Computed values

crystal; system; functional; remark; result
densified glassy SiO₂; one H2 molecule, at the TS, bottleneck of one cell, ring = 6 Si + 6 O, d(bottleneck center–nearest atom) = 1.85 Å in the unperturbed host, guest–host d_min = 2.06 Å for H···O; r2SCAN+rVV10; the glass is a bond-switching model; "net Bader charge on the molecule 0.01 e; bond length r of the molecule 0.733 angstrom; max. glass-atom displacement 0.38 angstrom; distortion energy of the glass matrix 0.27 eV"
hydrogenated amorphous silicon carbonitride (a-SiCN:H, 21 at.% H, Si₄₆N₃₂C₂₆H₂₈ cell); one NO molecule, static structure, most stable location in one simulation box, center-to-nearest-atom distance in undisturbed glass: 2.41 Å, shortest contact: O···H 2.35 Å; r2SCAN+rVV10; "the glass is a bond-switching model; the search can miss sites where the gas takes an electron or reacts; for the intact gas, which may also react with the glass"; "net Bader charge on the molecule -0.08 e; molecular spin moment ratio μ_mol/μ_free 0.97; bond length r of the molecule 1.171 angstrom; max. glass-atom displacement 0.09 angstrom; distortion energy of the glass matrix 0.02 eV"
amorphous organosilicate dielectric (SiCOH) averaging 0.67 methyl groups per silicon atom (simulated as Si₂₇C₁₈O₄₅H₅₄); one N2 molecule, static structure, most stable location in one simulation box, center-to-nearest-atom distance in undisturbed glass: 3.1 Å, shortest contact: N···H 2.91 Å; r2SCAN+rVV10; the glass is a bond-switching model; "net Bader charge on the molecule 0.00 e; bond length r of the molecule 1.112 angstrom; max. glass-atom displacement 0.16 angstrom; distortion energy of the glass matrix 0.00 eV"
amorphous Si₃₆O₇₅H₆ cell representing SiO₂ with one OH per six silicon atoms; one H2O molecule, static structure, most stable location in one simulation box, center-to-nearest-atom distance in undisturbed glass: 2.45 Å, shortest contact: O···H 1.73 Å; r2SCAN+rVV10; the glass is a bond-switching model; "net Bader charge on the molecule 0.02 e; greatest distance between bonded atoms of the molecule 0.971 angstrom; max. glass-atom displacement 0.96 angstrom; distortion energy of the glass matrix 0.12 eV"
carbon-doped oxide (SiCOH) with one CH3 per Si (amorphous Si₂₂C₂₂O₃₃H₆₆ model); one triplet O2 molecule, static structure, most stable location in one simulation box, center-to-nearest-atom distance in undisturbed glass: 1.1 Å, shortest contact: O···H 2.60 Å; r2SCAN+rVV10; "the glass is a bond-switching model; the search can miss sites where the gas takes an electron or reacts"; "net Bader charge on the molecule -0.02 e; molecular spin moment ratio μ_mol/μ_free 0.99; bond length r of the molecule 1.223 angstrom; max. glass-atom displacement 3.23 angstrom; distortion energy of the glass matrix 0.03 eV"
hydrogenated amorphous carbon (a-C:H, 36 at.% H, C₉₆H₅₄ cell); one HCl molecule, energetically preferred site in one glass model, centered 2.35 Å from the nearest atom of the unperturbed network, closest approach H–H at 2.25 Å, guest at rest; r2SCAN+rVV10; "the glass is a bond-switching model; for the intact gas, which may also react with the glass"; "net Bader charge on the molecule -0.05 e; bond length r of the molecule 1.317 angstrom; max. glass-atom displacement 0.23 angstrom; distortion energy of the glass matrix 0.05 eV"
hydrogenated amorphous silicon carbonitride (a-SiCN:H, 39 at.% H, Si₃₆N₂₂C₂₈H₅₄ cell); one NH3 molecule, saddle point at one cell's diffusion bottleneck, centred 1.88 Å from the closest atom of the pristine glass, with a shortest contact of 1.65 Å (H–H); r2SCAN+rVV10; "the glass is a bond-switching model; a lower path may be missing"; "net Bader charge on the molecule -0.01 e; greatest distance between bonded atoms of the molecule 1.023 angstrom; max. glass-atom displacement 1.08 angstrom; distortion energy of the glass matrix 0.17 eV"
Si₂₈B₆P₄O₇₅ glass (a borophosphosilicate with Si, B and P in the atomic proportions 14:3:2); one H2O molecule, saddle-point configuration, bottleneck ring of one model cell (6 Si, 3 B, 1 P, 10 O), center-to-nearest-atom distance 1.98 Å in the undisturbed glass, minimum contact distance 1.77 Å (H···O); r2SCAN+rVV10; the glass is a bond-switching model; "net Bader charge on the molecule 0.00 e; greatest distance between bonded atoms of the molecule 0.972 angstrom; max. glass-atom displacement 0.59 angstrom; distortion energy of the glass matrix 0.42 eV"